Computed values

ordered LaHf<sub>0.5</sub>Zr<sub>0.5</sub>Pt (space group Ibam)
functional: DFT (PBEsol)
remark: without LO-TO splitting
top zone-centre optical mode: 233 cm⁻¹

InMnBr<sub>3</sub> (space group Pnma)
functional: vdW-DF2
largest single-site spin moment (m<sub>max</sub>): 4.374 μB

Au14ZnIn (space group P4/mmm)
functional: r2SCAN meta-GGA
density of states within about 0.4 eV of the Fermi energy: 0.304 states/eV per atom

Fe<sub>4</sub>Pt<sub>4</sub>Ni<sub>5</sub> (space group I4/m)
functional: DFT (PBEsol)
volume per atom: 12.3 Å3/atom

Y<sub>3</sub>Sc<sub>2</sub>, (001) film, ~8 Å slab cut parallel to {11-21} of the hexagonal parent structure, with La occupying the outermost Sc sites
functional: HSE12s
computed band gap E<sub>g</sub>: 0.00 eV

PdAgTl<sub>2</sub>Cl<sub>6</sub> (space group I4/m), substitutional cadmium impurity at the thallium site (Cd<sub>Tl</sub>), on 1 of 6 sublattice sites
functional: vdW-DF-C09
density of states within about 0.4 eV of the Fermi energy: 0.244 states/eV per atom

ScZrIrAg (space group F-43m)
functional: SG4
remark: doubtful: it includes the strain energy of another functional's geometry
formation energy per atom: -0.52 eV atom⁻¹

Ti<sub>2</sub>CO (space group I4<sub>1</sub>/amd), (110) face, thickness t = 6.0 Å
functional: r2SCAN meta-GGA
surface formation energy: 2.93 J/m^2

NbSi<sub>4</sub>C<sub>5</sub> (space group P3m1), neutral vacant carbon site (Va<sub>C</sub>) (site 5 of 5), 70-atom supercell, referenced to the pure elements
functional: optB88-vdW
remark: doubtful: it includes the strain energy of another functional's geometry
formation energy: 4.36 eV

F1 In1 O3 Se1(100) (space group P2_1/m, No. 11), film 8.4 angstroms in thickness
functional: DFT (PBEsol)
ionization potential: 7.61 eV

Ca<sub>9</sub>In<sub>4</sub> (space group I4/m)
functional: PET-OMat-S (machine-learned potential)
remark: without LO-TO splitting
top zone-centre optical mode: 177 cm⁻¹

Au5InGe (space group P4/mmm), neutral In vacancy, 28-atom cell
functional: r2SCAN+SOC
density of states within about 0.4 eV of the Fermi energy: 0.345 states/eV per atom

Ga<sub>5</sub>AlP<sub>5</sub>Sb (space group Pmm2), neutral vacant gallium site (Va<sub>Ga</sub>) (site 2 of 5), 24-atom supercell, referenced to the pure elements
functional: AM05
remark: doubtful: it includes the strain energy of another functional's geometry
formation energy: 4.18 eV

BaPtGa<sub>3</sub> (space group C2/c), substitutional lithium impurity at the gallium site (Li<sub>Ga</sub>) (5-fold site), on 1 of 18 sublattice sites
functional: HSE06 hybrid DFT
substitutional energy: 0.86 eV

HfGeSe (space group P4/nmm), (100) face, thickness t = 7.4 Å
functional: r2SCAN+D3(BJ)-ATM
remark: doubtful: it includes the strain energy of another functional's geometry
surface formation energy: 1.43 J/m^2

Hf3TaSiGe (space group Aem2)
functional: r2SCAN meta-GGA
volume per atom: 18.1 Å3/atom

PtPd<sub>4</sub>Bi, (010) film, roughly 8 angstroms thick, using the ordered phase's crystallographic axes, outermost palladium atoms replaced by gold
functional: HSE12
density of states within about 0.2 eV of the Fermi energy: 0.423 states/eV per atom

Nb<sub>2</sub>MoSe<sub>2</sub>Te<sub>4</sub> (space group P3m1), substitutional phosphorus impurity at the selenium site (P<sub>Se</sub>) (site 2 of 2), with 12.5% phosphorus
functional: HSE06 hybrid DFT
remark: doubtful: the cells may differ in a second way, such as a distortion that only some of them made, so their differences needn't come from the stated change
density of states within about 0.4 eV of the Fermi energy: 0.491 states/eV per atom

Ge2Si (space group Cm), Ga substituting for Si (site 2 of 4), 6.25% Ga
functional: r2SCAN meta-GGA
lattice parameter a: 20.48 Å
unit-cell edge length b: 3.932 Å
c-axis length: 6.506 Å
avg. dopant–NN distance (4 neighbors): 2.413 Å
volumetric strain based on volume per atom: 0.181 %

HfSn<sub>4</sub>S<sub>9</sub>Se (space group Cm), sheet, 2 layers thick
functional: rVV10
electron band mass: 0.72 mₑ

Hf<sub>2</sub>CrN<sub>3</sub> (space group I4/mmm)
functional: DFT (PBEsol)
magnetic moment per atom: 0.40 μ_B/atom

KZnP, (11-20) film, roughly 10 angstroms thick, using the ordered phase's crystallographic axes, outermost potassium atoms replaced by sodium
functional: HISS
ionization potential: 4.39 eV

RhCu<sub>5</sub> (space group P4/mmm), (101) face, thickness t = 10.0 Å
functional: r2SCAN meta-GGA
mean distance to the closest neighbouring atom: 2.483 Å
slab thickness between the outermost nuclei: 8.923 Å
shortest interatomic distance: 2.442 Å

Pd<sub>8</sub>InSn<sub>2</sub> (space group Immm)
functional: HSE06 hybrid DFT
density of states within about 0.4 eV of the Fermi energy: 0.249 states/eV per atom